DFT results

HfSnS2Se2 (space group P2/m) by HSE06 hybrid DFT → calculated VBM–CBM gap 0.0 eV